Computed values

When a Fm3̄m Al(111)/P3₁21 GaAsO₄(011̄2) stack is calculated with r²SCAN+rVV10, the shortest distance across is 1.81 Å.